Computed values

[MS1] MnIr3 [P2/m] (remark: doubtful: it includes the strain energy of another functional's geometry): formation energy = -0.2 eV per atom
[rVV10] VTaCSe2 [P3m1]: formation energy = -0.7 eV per atom